Computed values

Q: What does r2SCAN meta-GGA give for NiSi₂ (Fm3̄m) (fluorite-type structure, in tension along [110], other stresses relaxed)?
A: The interatomic distance of the most elongated Ni-Si neighbor pair at 0% strain in tension is 2.331 angstrom, the interatomic distance of the most elongated Ni-Si neighbor pair at 1% strain in tension is 2.338 angstrom, the interatomic distance of the most elongated Ni-Si neighbor pair at 2.5% strain in tension is 2.349 angstrom, the interatomic distance of the most elongated Ni-Si neighbor pair at 5% strain in tension is 2.370 angstrom, the interatomic distance of the most elongated Ni-Si neighbor pair at 7.5% strain in tension is 2.396 angstrom and the interatomic distance of the most elongated Ni-Si neighbor pair at 10% strain in tension is 2.427 angstrom.